Formula & Space group & System & Functional & Remark & Result \\
\hline
AlRhF$_6$ & No. 148 & - & PET-MAD-S 1.6+D3(BJ) (machine-learned potential) & without LO-TO splitting & highest phonon wavenumber at q = 0 (without LO–TO splitting) 648 cm-1 \\
VRh3 & Pm-3m & +1.5% uniaxial strain along [111] & MACE-MPA-0 (machine-learned potential) & without LO-TO splitting & highest phonon wavenumber at q = 0 (without LO–TO splitting) 206 cm-1 \\
Ti3NbCu2 & P4/mmm & on the lattice of Ti3NbPd2 & BEEF-vdW & - & density of states within about 0.2 eV of the Fermi energy 1.288 states/eV per atom; spin polarisation of the electronic states near the Fermi level 1.84 %; highest spin moment of any atom 0.764 μ_B \\
Ca$_2$MgSe$_3$ & No. 164 & - & DFT (LDA) & - & conduction-band effective mass 0.39 m0 \\
Ca$_2$WSe$_5$ & No. 5 & - & DFT-PBEsol & - & hole conductivity effective mass (directional harmonic mean) 1.178 m0; Hill shear modulus 4.13 GPa; isotropic Young's modulus in the Voigt–Reuss–Hill (VRH) scheme 11.75 GPa; Poisson's ratio ν$_H$ in the Hill approximation 0.421; isotropic aggregate V$_P$ 2.516 km/s \\
Al5N2As2Sb & R3m & - & DFT-PBEsol & - & volume 18 Å³/atom \\
KGaS$_2$ & No. 140 & - & DFT-PBEsol & - & conduction-band effective mass 0.41 m0 \\
ErSF & No. 129 & - & DFT-HSE06 & not the ground state & magnetic moment 1.0 μB/atom \\
SrYPt$_2$ & No. 38 & constrained to the CaYPt$_2$ lattice & SCAN+rVV10 & - & density of states within about 0.2 eV of the Fermi energy 0.430 states/eV per atom; mean Fermi speed 5.175 10⁵ m/s \\
Cs$_2$ThBrCl$_4$I & No. 107 & - & optB88-vdW & doubtful: it includes the strain energy of another functional's geometry & mixing energy relative to Cs$_2$ThBr$_5$I and Cs$_2$ThCl$_5$I in the I4mm structure -1.728 meV per atom \\
ordered SrScIn$_{0.75}$Ga$_{0.25}$ & No. 107 & +1% axial strain in the [110] direction & DFT-PBEsol & - & density of states within about 0.4 eV of the Fermi energy 0.769 states/eV per atom; E$_{strained}$ − E$_{unstrained}$ 0.206 meV per atom; uniaxial stress (tension positive) 0.443 GPa \\
AlBP$_2$ & No. 115 & under an applied pressure of 8 GPa & PET-MAD-S 1.6 (machine-learned potential) & - & volume 15 Å³/atom \\
Al2Te4Se & I4/m & - & DFT-PBEsol & - & hole conductivity effective mass (directional harmonic mean) 0.343 m0; Hill shear modulus 20.26 GPa; isotropic Young's modulus in the Voigt–Reuss–Hill (VRH) scheme 47.52 GPa; elastic tensor component C$_{11}$ 52.94 GPa; elastic tensor component C$_{12}$ -0.76 GPa; elastic tensor component C$_{13}$ 11.37 GPa \\
Li$_2$YGaTe$_4$ & No. 82 & - & PET-OMat-S (machine-learned potential) & - & Hill shear modulus 7.23 GPa; isotropic Young's modulus in the Voigt–Reuss–Hill (VRH) scheme 19.67 GPa; elastic tensor component C$_{11}$ 29.17 GPa; elastic tensor component C$_{12}$ 18.81 GPa; elastic tensor component C$_{13}$ 20.64 GPa; elastic tensor component C$_{33}$ 31.87 GPa \\
CsCl-type VRu & - & +4.5% strain along [111], no Poisson relaxation & DFT-PBEsol & - & density of states within about 0.2 eV of the Fermi energy 1.741 states/eV per atom; mean Fermi speed 2.803 10⁵ m/s; E$_{strained}$ − E$_{unstrained}$ 30.50 meV per atom; uniaxial stress (tension positive) 15.82 GPa \\
wurtzite ZnO & - & (10$\bar{1}$0) plane strained biaxially by +1.6% & DFT (LDA) & - & E$_{strained}$ − E$_{unstrained}$ 3.510 meV per atom; avg. in-plane stress (+ = tension) 3.282 GPa \\
RbPbTlBr6 & P312 & +1.5% biaxial strain in the (11-20) plane, other dimensions held & DFT-r2SCAN & without LO-TO splitting & highest phonon wavenumber at q = 0 (without LO–TO splitting) 142 cm-1 \\
ZrTiPSe$_2$ & No. 10 & - & MACE-MPA-0 (machine-learned potential) & doubtful: it includes the strain energy of another functional's geometry & enthalpy of formation -1.2 eV/atom \\
MoP$_4$ & No. 15 & - & WC & doubtful: it includes the strain energy of another functional's geometry & enthalpy of formation -0.4 eV/atom \\
ordered CdSe$_{0.25}$S$_{0.75}$ & No. 215 & - & DFT-r2SCAN & - & volume 26 Å³/atom \\
CrSnO$_2$ & No. 194 & (11$\bar{2}$0) biaxial strain, ε$_∥$ = +1.5%, ε$_⊥$ = 0 & r2SCAN+rVV10 & - & magnetic moment 0.7 μB/atom \\
Ag2PSe4 & I-42m & - & DFT-HSE06 & - & density of states within about 0.2 eV of the Fermi energy 0.508 states/eV per atom \\
AgAl$_2$O$_3$Cl & No. 8 & - & HSE12 & - & minimum optical phonon frequency ω$_{min}$ at the Γ point (imaginary modes negative) 35.88 cm-1 \\
CsRbSn2O3 & R-3m & - & WC & - & hole conductivity effective mass (directional harmonic mean) 0.228 m0 \\